DFT results

We ran r2SCAN on r2SCAN+rVV10 geometries on reacted SiH2 (split into SiH (on Ru) and H (on Ru)) on adsorbate-free Ru (0001) facet (coverage 0.99 per nm²) (remark: other products may be lower) and found that its electron work function (EWF) with adsorbate is 4.97 eV.